{"compound": "orthorhombic BaRu₂Ga₅", "space_group": "Immm", "system": "using the BaCo₂Ga₅ cell parameters", "method": "PBEsol", "density of states within about 0.2 eV of the Fermi level [states/eV per atom]": 0.564}
{"compound": "orthorhombic Ni₂VSi", "space_group": "Pmc2₁", "method": "LAK", "density of states within about 0.2 eV of the Fermi level [states/eV per atom]": 0.681}
{"compound": "TaNbNiAl", "space_group": "F-43m", "method": "rMS-RPBEl", "density of states within about 0.2 eV of the Fermi level [states/eV per atom]": 1.423, "mean Fermi velocity [10⁵ m/s]": 2.166}
{"compound": "rhombohedral Fe₃Ni", "space_group": "R3̄m", "method": "r²SCAN+rVV10", "density of states within about 0.2 eV of the Fermi level [states/eV per atom]": 0.545, "mean Fermi velocity [10⁵ m/s]": 4.690, "spin polarisation near the Fermi level [%]": -52.48, "largest spin moment on one atom [μB]": 2.791}
{"compound": "monoclinic WGaP", "space_group": "C2", "system": "+1.5% equibiaxial strain in (001)", "method": "WC", "density of states within about 0.2 eV of the Fermi level [states/eV per atom]": 0.299}
{"compound": "tetragonal lanthanum disilicide", "space_group": "I4₁/amd", "system": "using the YSi₂ cell parameters", "method": "r²SCAN-L", "density of states within about 0.2 eV of the Fermi level [states/eV per atom]": 0.457}
{"compound": "tetragonal Fe₈Ag", "space_group": "I4/mmm", "system": "under biaxial strain of -3.6% in the (001) plane, other dimensions fixed", "method": "PBEsol", "density of states within about 0.2 eV of the Fermi level [states/eV per atom]": 1.126, "spin polarisation near the Fermi level [%]": 14.28, "largest spin moment on one atom [μB]": 2.187, "mean in-plane stress, positive in tension [GPa]": -15.49}
{"compound": "B3N2As", "space_group": "P3m1", "method": "rSCAN", "density of states within about 0.2 eV of the Fermi level [states/eV per atom]": 0.074}
{"compound": "Rh7Co", "space_group": "Fm-3m", "method": "PBEsol", "remark": "not the ground state", "density of states within about 0.2 eV of the Fermi level [states/eV per atom]": 1.351, "spin polarisation near the Fermi level [%]": 4.37, "shear modulus (Hill average) [GPa]": 163.6, "Young's modulus (Hill average) [GPa]": 410.6, "elastic constant C11 [GPa]": 433.6, "elastic constant C12 [GPa]": 201.3}
{"compound": "hexagonal titanium mononitride", "space_group": "P6̄m2", "system": "using the MoN cell parameters", "observed": "unstrained TiN (Fm-3m): shear modulus 173 GPa (Brillouin scattering), Young's modulus 350 GPa", "method": "PBEsol", "density of states within about 0.2 eV of the Fermi level [states/eV per atom]": 0.615, "mean Fermi velocity [10⁵ m/s]": 2.801, "spin polarisation near the Fermi level [%]": 34.91, "shear modulus (Hill average) [GPa]": 151.8, "Young's modulus (Hill average) [GPa]": 372.5, "elastic constant C11 [GPa]": 494.8}
{"compound": "orthorhombic MoRu₂B₄", "space_group": "Immm", "method": "WC", "density of states within about 0.2 eV of the Fermi level [states/eV per atom]": 0.473}
{"compound": "D022 zirconium trialuminide", "observed": "ZrAl3 (tetragonal, I4/mmm): Young's modulus 196 GPa", "method": "PBEsol", "density of states within about 0.2 eV of the Fermi level [states/eV per atom]": 0.345, "mean Fermi velocity [10⁵ m/s]": 5.898, "shear modulus (Hill average) [GPa]": 87.18, "Young's modulus (Hill average) [GPa]": 206.2, "elastic constant C11 [GPa]": 194.2, "elastic constant C12 [GPa]": 91.95}